Calculated properties

Task: estimate the PET-OMat-S (machine-learned potential) result for Mg₄IrRhGe₂ (112̄0) [P6̄m2, No. 187] (thickness t = 10.7 Å).
Answer: surface formation energy 1.1 J m-2

Q: What does HSE06 give for PdNiCu₂ (112̄0) [R3̄m, No. 166] (thickness t = 5.2 Å) (remark: doubtful: it includes the strain energy of another functional's geometry)?
A: The surface formation energy is 1.5 J m-2.

Task: estimate the TM result for SrIr₂As₂ (100) [I4/mmm, No. 139] (thickness t = 8.1 Å) (remark: doubtful: it includes the strain energy of another functional's geometry).
Answer: surface formation energy 1.2 J m-2

Task: estimate the MACE-MPA-0 (machine-learned potential) result for LaCrOSe₂ (010) [C2/m, No. 12] (thickness t = 5.8 Å).
Answer: surface formation energy 0.8 J m-2